According to DFT-r2SCAN, tetragonal NbRu₃Ga₂ (P4/mmm, No. 123) has a Ru–Ga nearest-neighbor distance of 2.61 angstrom and a Nb–Ru nearest-neighbor distance of 2.67 angstrom.
According to DFT-r2SCAN, orthorhombic Y₃NiSi₃ (Imm2, No. 44) has a Ni–Si nearest-neighbor distance of 2.20 angstrom, a Si–Si nearest-neighbor distance of 2.46 angstrom, an Y–Ni nearest-neighbor distance of 2.89 angstrom and an Y–Si nearest-neighbor distance of 2.95 angstrom.